DFT results

Compound  Symmetry  Case  Functional  Result
cubic Os2TiGe  Fm-3m  -  r²SCAN  volume 14.1 Å³ per atom
trigonal ZrIn2F6  P-3m1  (0001) in-plane biaxial strain of -1.2%  r2SCAN+rVV10  lattice constant a 6.025 Å; lattice constant c 4.949 Å; density 4.641 g/cm³; mean distance to the nearest neighbour 2.119 Å; shortest distance from In to its first shell of neighbours 2.473 Å; longest distance from In to its first shell of neighbours 2.473 Å
tetragonal Ti2As  P4/nmm  at the lattice parameters of Sc2As  HSE  density of states within about 0.2 eV of the Fermi level 0.791 states/eV per atom
triclinic Al2CdSeTe3  P1  uniaxial [010] strain of +1.5%  HSE  calculated smallest direct gap 2.462 eV